Simulation summary

compound & space group & functional & remark & energy of mixing from Ba2BiTaO6 and Sr2BiTaO6 in the C2/m structure [meV/atom] \\
\hline
BaSrBiTaO6 & Cm & DFT (r2SCAN) & doubtful: the cell and its end members may not have kept one structure & 5.604 \\